DFT results

Task: estimate the ωB97X-D3(BJ) result for the gas-phase ligand exchange RuOF4 + SiH2I2 → RuOF3I + SiH2FI.
Answer: interatomic distance R(Ru-I) of the newly created bond in the first product 2.52 Å, BO_Mayer(Ru–I) of the new bond in product 1 1.15, Ru Hirshfeld charge (first product) 0.83 e, length of the new silicon–fluorine bond in the second reaction product 1.60 Å, MBO(Si–F) for the new bond in the second product 1.11 and net charge on Si in the second product from Hirshfeld population analysis 0.39 e